DFT results

Q: What does r2SCAN give for BaMgSi (P-62m, No. 189)?
A: The magnetic moment is 0.00 μB/atom.